| compound | symmetry | system | functional | undoped Seebeck coefficient at 600 K (scattering rate proportional to the DOS) [uV/K] |
|---|---|---|---|---|
| tetragonal SnGa4Sb2Se | #82 | temperature: 600, bands: hse06 | Boltzmann transport with scattering in proportion to the density of states (r²SCAN's bands fitted to HSE06's, with spin-orbit coupling) | -260 |